r2SCAN run on a regular Ge-Ge bond with added 2 H near the interface of GeO2 on Ge(001) (model 2), 0.0 Å into the Ge from interface 1 (remark: one site in one model; the defect moves or rebonds away from this site; this method missed its lab check) finished: Ge–H interatomic distance, q = 0 = 1.518 Å, Ge-H stretch harmonic vibrational frequency in the 0 charge state = 2166 cm-1, fundamental Ge-H stretch frequency (anharmonic), charge state 0 = 2099 cm-1, harmonic ν(Ge-D) at q = 0 = 1542 cm-1, anharmonic Ge-deuterium stretching vibrational frequency in the 0 charge state = 1508 cm-1